Computed values

At the r2SCAN+D4 level, triclinic GaSe<sub>2</sub>S<sub>4</sub>Cl<sub>3</sub> (P-1) shows a theoretical density of 2.77 g cm⁻³ and a formation energy with respect to competing phases of 27 meV/atom.

At the r2SCAN level, monoclinic Li<sub>5</sub>CrMn<sub>3</sub>P<sub>4</sub> (Cm) shows a theoretical density of 3.14 g cm⁻³, a formation energy with respect to competing phases of 35 meV/atom and an energy of cohesion of 3.35 eV atom⁻¹.

At the r2SCAN level, hexagonal SrInSi (P6<sub>3</sub>/mmc) shows a formation enthalpy of -0.4 eV atom⁻¹.

According to r2SCAN, SrVNiAs2 (P4/nmm) has a net magnetization of 0.0 μB per atom.